DFT-r2SCAN predicts that a Hf2S3(010) slab [C2/m] (15.9-Å-thick slab) has a work function of 3.95 eV.
HLE17 gives substitutional Ag on the Pt site (Ag_Pt) in Sr6RhPt [P-31c] (on 1 of 4 sublattice sites) a density of states within about 0.4 eV of the Fermi level of 0.675 states/eV per atom.
DFT-r2SCAN gives a neutral In-on-P antisite in InBPAs [Pmm2] (32-atom cell) a density of states within about 0.4 eV of the Fermi level of 0.123 states/eV per atom.
DFT-HSE06 gives the (10-10) surface of Ba2MgSn6 [P-3m1] (12.0 Å film) (remark: doubtful) a density of states within about 0.2 eV of the Fermi level of 0.309 states/eV per atom.